Calculated properties

crystal; space group; case; theory; remark; result
the first transition state in the aqueous cleavage of the In-O bond of In(OH)2(H2O)-OIn(OH)2(H2O) (a cluster model of In2O3) by H2O2 (keeping its O-O bond); -; "3 further explicit waters, etchant at 1 mol/L, a path on which the metal first binds the new group; at this point: In-O forms and H transfer"; ωB97M-V/SMD//B3LYP-D4; -; "In(central)–O(leaving) Wiberg index 0.36; IAO net charge q(In) of the central atom 1.53 e; IAO atomic charge on the departing O atom -0.91 e; Wiberg index of the developing In···O bond 0.26"
beta-MoSi2; P6222; interstitial Pd, with the pure elements as reservoirs; rev-vdW-DF2 with HSE06 band edges; "an unsure finite-size correction; a lower state may be missing; not checked against measurements"; "defect formation energy with EF halfway between the VBM and CBM 4.44 eV; equilibrium charge state for a mid-gap Fermi level 0.00 e"
adsorbed AlH2(acac) on the platinum (111) surface; -; acac: acetylacetonate; rev-vdW-DF2; -; "zero-point energy change on adsorption (ΔZPE) -0.04 eV; net adsorbate charge (Bader partitioning of the electron density) 0.08 e; change in work function due to adsorption of one adsorbate per 1.29 nm² -0.33 eV; highest adsorbate normal-mode frequency (harmonic approximation) 3061 1/cm"
B4 zinc oxide; -; Te replacing O, charge +1, spin 1/2, about C1 symmetry, nucleus: Zn with 3 O at 1.94 to 1.95 Å and 1 Te at 2.64 Å, 2.64 Å from the atom with the most spin; DD-PBE0 on HSE06 geometries; the isotropic part lacks core polarization; "⁶⁷Zn Fermi contact parameter a -33.5 MHz; axial hyperfine parameter b(⁶⁷Zn) (where A∥ = a + 2b) 6.31 MHz"
cubic yttrium oxide; Ia-3; Al replacing Y adjacent to Al replacing Y, charge -1, spin 1/2, on the Y site with 6 O at a mean 2.28 Å and the Y site with 6 O at a mean 2.28 Å, about C1 symmetry, nucleus: Y with 6 O at 2.21 to 2.41 Å, with the most spin; HSE06; "hardly checked against measurements for such a metal; the orbital term is left out, and may be large; the isotropic part lacks core polarization"; "⁸⁹Y HFC principal value (smallest in magnitude) -43.2 MHz; ⁸⁹Y principal hyperfine coupling constant (intermediate in magnitude) -44.7 MHz; yttrium-89 principal hyperfine coupling of greatest magnitude -56.3 MHz"
Sn(NMe2)4 adsorbed on aminated monoclinic HfO2(001), with 3.8 bridging NH2 and 3.8 bridging OH per nm²; -; molecular adsorption, coverage 0.95 nm⁻²; HSE06-D3//r²SCAN+rVV10; "not checked against measurements; the surface is metastable, as it has a lower form; at best metastable, as a reacted form is lower in r2SCAN+rVV10"; E_ads (negative for stable adsorption) -1.32 eV
germanium at the coincidence-lattice interface of copper (111) with the titanium-terminated (111) face of TiN; -; A = 0.66 nm² per solute, coincidence lattice of 4:3 surface meshes, azimuthal rotation 30°, TiN strained by -2.4% and -2.4%; PBEsol; "the same calculation in r2SCAN missed its lab check; an idealized interface, with no sites tried inside the TiN; the conductor would break within itself first"; Rice-Wang change in work of separation per solute atom, solute on the Cu fracture surface (negative if embrittling) -0.22 eV
β-Si3N4(0001) with 6.0 NH2 and 6.0 NH per nm², after adding 5.3 HCl per nm²; -; one impact of a neutral 50 eV Ar atom, incident along the normal, aimed at a point 0.1 Å from the highest Si atom, on a line that passes 1.22 Å from H 4.1 Å above the top and 0.33 Å from H 3.1 Å above the top, slab at 0 K; r²SCAN molecular dynamics; "not checked against measurements; the total energy wasn't well conserved; one trajectory, not a mean"; "kinetic energy of the NH3 (from the loose NH4) ejected from the front 4.15 eV; rotational and vibrational kinetic energy of the NH3 (from the loose NH4) ejected from the front (as it comes clear) 1.24 eV"